{"compound": "YSi", "space_group": "Cmcm", "system": "Y-rich by 0.2 at.%", "method": "RPBE + dilute-defect thermodynamics", "remark": "the same calculation in r2SCAN missed its lab check on diffusion in compounds", "total effective barrier to diffusion via V_Y in the a direction at 300 °C, formation and migration included [eV]": 5.61, "Arrhenius activation energy of Da for the Y antisite-vacancy pair at 300 °C, including defect formation and migration [eV]": 3.22, "Q_eff (E_f + Em) for diffusion via Y interstitials, ∥ a, 300 °C [eV]": 5.39}
{"compound": "Al3Y", "space_group": "P6_3/mmc", "system": "Y-rich by 0.2 at.%", "method": "PBEsol + dilute-defect thermodynamics", "remark": "the same calculation in r2SCAN missed its lab check on diffusion in compounds; a lower path may exist", "in-plane (⟂ c) effective diffusion activation energy at 300 °C, Y vacancy mechanism, including formation and migration terms [eV]": 7.20, "effective Ea of diffusion by the divacancy mechanism at 300 °C, basal plane, sum of formation and migration energies [eV]": 6.97, "in-plane (basal) effective diffusion activation energy for interstitial Y at 300 °C, sum of formation and migration energies [eV]": 4.45}